Simulation summary

With hybrid DFT (HSE06), we obtain for near-interfacial V_O in an amorphous Y₂O₃/SiO₂ bilayer, both layers amorphous (4.3 Å into the amorphous SiO2 from interface 1, at a site bonded to 2 Si) (remark: one site in one model; not converged with the cell's size; this method missed its lab check; includes rebonding) a ΔQ (+2/0) of 14.3 amu^½ Å.
Calculations on adsorbed Ni(CH₂CHCH₂)₂ on Si-terminated NiSi₂(111) carrying 15.6 pre-adsorbed Ni per nm² (1.15 nm² cell) with rev-vdW-DF2 (remark: this method missed its lab check on clean surfaces; an adsorbed state may be short-lived; it binds differently on the clean surface) yield a change in E_ads with respect to the pristine surface (positive = less strongly bound) of 0.49 eV.
With hybrid DFT (HSE06), we obtain for a complex of scandium incorporated on the aluminum sublattice and yttrium incorporated on the aluminum sublattice in wurtzite AlN [No. 186] (in its lowest form at each charge) (remark: the pair may not be bound; not checked against measurements) a (+1/0) donor level above the valence band of 0.10 eV, a pressure coefficient of the (+1/0) charge transition level with respect to the valence band edge of 1 meV/GPa and a ∂(E_CBM − ε(+1/0))/∂P of 42 meV/GPa.
Calculations on the dissociation step *RhCl(PF₃)₂ → *RhCl(PF₃) + *PF₃ on O/Rh(111) with 5.1 O atoms per nm² already on the surface (1.57 nm² cell) with harmonic transition-state theory on rev-vdW-DF2 (remark: this method missed its lab check on clean surfaces' barriers; the barrier may be too high, as the path starts above the reactants' lowest state; may be too fast, as any rise to the separated fragments isn't counted) yield a log10 of the forward rate constant in s⁻¹ at 200 °C of 5.7, a log10 of the forward rate constant in s⁻¹ at 300 °C of 6.9, a log10 of the forward rate constant in s⁻¹ at 400 °C of 7.7 and a log₁₀ of the reaction probability per gas-surface collision at 300 °C, without blocking by the layer of 0.0.